Calculated properties

With DFT-HSE06, we obtain for RbTl3Si2Se6 (space group P1) a calculated band gap of 2.50 eV. Calculations on rhombohedral SnZrCl6 (space group R-3) with AM05 yield a hole effective mass mh* harmonically averaged over directions of 0.999 m0, a Voigt–Reuss–Hill shear modulus of 8.95 GPa, an E_Hill of 20.51 GPa, a C11 of 19.18 GPa and a C12 of -1.28 GPa. With DD-r²SCANH, we obtain for HfSn3S8 (space group R-3m) (on the lattice of TiSn3S8) a calculated min. direct gap of 1.841 eV. Calculations on rhombohedral La4Sc (space group R-3m) (2 GPa) with DFT-PBEsol yield a volume per atom of 29.7 Å3/atom. With DFT-HSE06, we obtain for tetragonal Pb2Fe2OS2F2 (space group I4/mmm) (biaxially strained by -3% in the (001) plane) a largest on-site spin moment of 3.427 μB, an E_strain of 18.77 meV atom⁻¹ and a mean biaxial stress (tension positive) of -6.194 GPa. With DFT (LDA), we obtain for Ca2Pd (space group I4/mcm) a volume per atom of 25.2 Å3/atom. Calculations on FeNi2ZnN (space group P4/mmm) with SevenNet-l3i5 (machine-learned potential) yield a ΔHf of -0.20 eV per atom. Calculations on tetragonal Ba2TaO4 (space group I4/mmm) with DFT-PBEsol yield a volume per atom of 15.7 Å3/atom.